r2SCAN+rVV10 run on Pu2NiSb4 (P-4m2) finished: nearest neighbours (Ni–Sb) = 2.50 Å, nearest neighbours (Pu–Ni) = 3.03 Å, nearest neighbours (Sb–Sb) = 3.05 Å
r2SCAN+rVV10 run on LaCuI (P-3m1, trigonal) finished: nearest neighbours (Cu–Cu) = 2.44 Å, nearest neighbours (La–Cu) = 3.13 Å, nearest neighbours (La–I) = 3.30 Å
r2SCAN+rVV10 run on Na2TlAsCl6 (R3, rhombohedral) finished: nearest neighbours (As–Cl) = 2.47 Å, nearest neighbours (Na–Cl) = 2.73 Å, nearest neighbours (Tl–Cl) = 3.06 Å
r2SCAN run on Ni14GeSb (P4/mmm) finished: nearest neighbours (Ni–Ni) = 2.43 Å, nearest neighbours (Ni–Ge) = 2.52 Å, nearest neighbours (Ni–Sb) = 2.52 Å
r2SCAN run on SrRhIn2Al2 (Pmma, orthorhombic) finished: nearest neighbours (Rh–Al) = 2.38 Å, nearest neighbours (Rh–In) = 2.85 Å, nearest neighbours (Sr–Al) = 3.31 Å
r2SCAN run on La2RuCu2 (C2/m, monoclinic) finished: nearest neighbours (Cu–Cu) = 2.45 Å, nearest neighbours (Ru–Cu) = 2.50 Å, nearest neighbours (La–Ru) = 2.81 Å
r2SCAN run on CaYGa (Pnma, orthorhombic) finished: nearest neighbours (Y–Ga) = 2.97 Å, nearest neighbours (Ca–Ga) = 3.15 Å
r2SCAN run on RbK3Cd2H8 (P-3m1, trigonal) finished: nearest neighbours (Cd–H) = 1.79 Å, nearest neighbours (K–H) = 2.46 Å, nearest neighbours (Rb–H) = 2.75 Å